Calculated properties

hybrid DFT (HSE06) predicts that the (11-20) KTlI2 surface (space group R-3m) (9.8 Å film) has a mean distance to the closest neighbouring atom of 3.379 angstrom, a slab thickness between the outermost nuclei of 7.471 angstrom and a shortest interatomic distance d_min of 3.336 angstrom.

DFT (r2SCAN) predicts that the (0 0 1) YCu4P2 surface (space group P4_2/mnm) (3.7 Å film) has a mean distance to the closest neighbouring atom of 2.354 angstrom, a slab thickness between the outermost nuclei of 1.986 angstrom and a shortest interatomic distance d_min of 2.273 angstrom.

DFT (r2SCAN) predicts that the (10-10) Zr3Pt2PdZn3 surface (space group P-62m) (6.2 Å film) has a mean distance to the closest neighbouring atom of 2.636 angstrom, a slab thickness between the outermost nuclei of 4.552 angstrom and a shortest interatomic distance d_min of 2.552 angstrom.

r2SCAN+rVV10 gives a freestanding sheet of ordered GeS0.5Te0.5 (space group Pmc2_1) (2 layers) a mean distance to the closest neighbouring atom of 2.494 angstrom, a thickness excluding van der Waals radii of 8.295 angstrom and a mean interlayer distance of 5.603 angstrom.

DFT (r2SCAN) gives the (1 0 0) Zr2MoN3 surface (space group C2/m) (11.4 Å film) a mean distance to the closest neighbouring atom of 2.156 angstrom, a slab thickness between the outermost nuclei of 9.879 angstrom and a shortest interatomic distance d_min of 2.041 angstrom.

DFT (PBEsol) gives the (10-10) surface of In6Sn (space group R-3) (8.1 Å film) a mean distance to the closest neighbouring atom of 3.128 angstrom, a slab thickness between the outermost nuclei of 6.697 angstrom and a shortest interatomic distance d_min of 3.050 angstrom.

DFT (r2SCAN) predicts that the (100) surface of AuCu2SiS4 (space group I-42m) (8.0 Å film) has a mean distance to the closest neighbouring atom of 2.175 angstrom, a slab thickness between the outermost nuclei of 8.145 angstrom and a shortest interatomic distance d_min of 2.073 angstrom.

DFT (r2SCAN) predicts that the (1 0 0) FePdP surface (space group P4/nmm) (5.4 Å film) has a mean distance to the closest neighbouring atom of 2.279 angstrom, a slab thickness between the outermost nuclei of 4.048 angstrom and a shortest interatomic distance d_min of 2.230 angstrom.

DFT (r2SCAN) predicts that the (11-20) Cu2AsCl surface (space group P3m1) (6.6 Å film) has a mean distance to the closest neighbouring atom of 2.305 angstrom, a slab thickness between the outermost nuclei of 7.197 angstrom and a shortest interatomic distance d_min of 2.169 angstrom.

DFT (r2SCAN) predicts that the (0 0 1) CaLa5Au6 surface (space group Immm) (15.7 Å film) has a mean distance to the closest neighbouring atom of 3.098 angstrom, a slab thickness between the outermost nuclei of 13.48 angstrom and a shortest interatomic distance d_min of 3.064 angstrom.

DFT (r2SCAN) predicts that the (1 1 0) CoPt4Ni surface (space group P4/mmm) (7.7 Å film) has a mean distance to the closest neighbouring atom of 2.573 angstrom, a slab thickness between the outermost nuclei of 5.733 angstrom and a shortest interatomic distance d_min of 2.546 angstrom.

DFT (PBEsol) gives the (0 1 0) Mn2Al3Si2 surface (space group Cm) (6.0 Å film) a mean distance to the closest neighbouring atom of 2.429 angstrom, a slab thickness between the outermost nuclei of 5.204 angstrom and a shortest interatomic distance d_min of 2.367 angstrom.

DFT (r2SCAN) predicts that the (001) surface of tetragonal YC2 (space group I4/mmm) (15.4 Å film) has a mean distance to the closest neighbouring atom of 1.663 angstrom, a slab thickness between the outermost nuclei of 13.63 angstrom and a shortest interatomic distance d_min of 1.289 angstrom.

DFT (r2SCAN) gives the (10-10) Zr3PtPd2Zn3 surface (space group P-62m) (6.2 Å film) a mean distance to the closest neighbouring atom of 2.634 angstrom, a slab thickness between the outermost nuclei of 4.491 angstrom and a shortest interatomic distance d_min of 2.573 angstrom.

DFT (r2SCAN) gives the (1 1 0) HfTiMoCo surface (space group F-43m) (8.8 Å film) a mean distance to the closest neighbouring atom of 2.579 angstrom, a slab thickness between the outermost nuclei of 6.736 angstrom and a shortest interatomic distance d_min of 2.466 angstrom.

DFT (r2SCAN) gives the (1 1 0) La3Ni2Si3 surface (space group Cmcm) (7.6 Å film) a mean distance to the closest neighbouring atom of 2.483 angstrom, a slab thickness between the outermost nuclei of 5.955 angstrom and a shortest interatomic distance d_min of 2.287 angstrom.

DFT (PBEsol) predicts that the (1 1 0) USeTe surface (space group Pnma) (7.3 Å film) has a mean distance to the closest neighbouring atom of 2.850 angstrom, a slab thickness between the outermost nuclei of 7.433 angstrom and a shortest interatomic distance d_min of 2.702 angstrom.

DFT (r2SCAN) predicts that the (0 1 0) ZrCuSn surface (space group Pnma) (4.3 Å film) has a mean distance to the closest neighbouring atom of 2.684 angstrom, a slab thickness between the outermost nuclei of 2.866 angstrom and a shortest interatomic distance d_min of 2.663 angstrom.

hybrid DFT (HSE06) predicts that the (1 0 0) Na2HgSnSe4 surface (space group I-4) (10.1 Å film) has a mean distance to the closest neighbouring atom of 2.606 angstrom, a slab thickness between the outermost nuclei of 10.22 angstrom and a shortest interatomic distance d_min of 2.489 angstrom.

DFT (r2SCAN) predicts that the (1 1 0) TaW2Mo surface (space group P4mm) (4.5 Å film) has a mean distance to the closest neighbouring atom of 2.597 angstrom, a slab thickness between the outermost nuclei of 2.157 angstrom and a shortest interatomic distance d_min of 2.560 angstrom.

DFT (r2SCAN) predicts that the (1 0 0) PdGeBi surface (space group C2/m) (8.8 Å film) has a mean distance to the closest neighbouring atom of 2.614 angstrom, a slab thickness between the outermost nuclei of 6.349 angstrom and a shortest interatomic distance d_min of 2.506 angstrom.

hybrid DFT (HSE06) predicts that the (0 1 0) Sc3NO3 surface (space group P2_1/m) (6.3 Å film) has a mean distance to the closest neighbouring atom of 2.010 angstrom, a slab thickness between the outermost nuclei of 5.232 angstrom and a shortest interatomic distance d_min of 1.974 angstrom.

DFT (PBEsol) predicts that the (1 0 0) MnCo5Zn2 surface (space group I4/mmm) (8.0 Å film) has a mean distance to the closest neighbouring atom of 2.366 angstrom, a slab thickness between the outermost nuclei of 6.409 angstrom and a shortest interatomic distance d_min of 2.283 angstrom.

DFT (r2SCAN) predicts that the (1 1 0) Ti2Ru5Al3 surface (space group P2/m) (5.5 Å film) has a mean distance to the closest neighbouring atom of 2.457 angstrom, a slab thickness between the outermost nuclei of 4.804 angstrom and a shortest interatomic distance d_min of 2.358 angstrom.

DFT (r2SCAN) predicts that the (0 1 0) Pb3S2Se surface (space group C2/c) (12.7 Å film) has a mean distance to the closest neighbouring atom of 2.780 angstrom, a slab thickness between the outermost nuclei of 10.85 angstrom and a shortest interatomic distance d_min of 2.738 angstrom.

DFT (r2SCAN) gives the (100) surface of MgNb2Ir2 (space group P4/mbm) (11.5 Å film) a mean distance to the closest neighbouring atom of 2.694 angstrom, a slab thickness between the outermost nuclei of 10.07 angstrom and a shortest interatomic distance d_min of 2.620 angstrom.

DFT (r2SCAN) gives the (1 1 0) Co2Hf3Si4 surface (space group C2/m) (14.2 Å film) a mean distance to the closest neighbouring atom of 2.368 angstrom, a slab thickness between the outermost nuclei of 12.99 angstrom and a shortest interatomic distance d_min of 2.160 angstrom.

DFT (r2SCAN) gives the (11-20) Sc2AsS surface (space group R-3m) (13.1 Å film) a mean distance to the closest neighbouring atom of 2.602 angstrom, a slab thickness between the outermost nuclei of 11.78 angstrom and a shortest interatomic distance d_min of 2.499 angstrom.

hybrid DFT (HSE06) predicts that the (1 0 0) RbMgAgTe2 surface (space group I-4m2) (6.7 Å film) has a mean distance to the closest neighbouring atom of 2.908 angstrom, a slab thickness between the outermost nuclei of 5.253 angstrom and a shortest interatomic distance d_min of 2.682 angstrom.

hybrid DFT (HSE06) predicts that the (010) surface of SnTaNbO6 (space group Cm) (5.8 Å film) has a mean distance to the closest neighbouring atom of 1.873 angstrom, a slab thickness between the outermost nuclei of 5.852 angstrom and a shortest interatomic distance d_min of 1.723 angstrom.

r2SCAN+D3(BJ) predicts that a freestanding sheet of As3Se4 (space group R-3m) (1 layer) has a mean distance to the closest neighbouring atom of 2.650 angstrom, a thickness excluding van der Waals radii of 9.320 angstrom and an a of 3.884 angstrom.

DFT (r2SCAN) predicts that the (1 0 0) CaPdNiP2 surface (space group I-4m2) (6.0 Å film) has a mean distance to the closest neighbouring atom of 2.411 angstrom, a slab thickness between the outermost nuclei of 4.335 angstrom and a shortest interatomic distance d_min of 2.220 angstrom.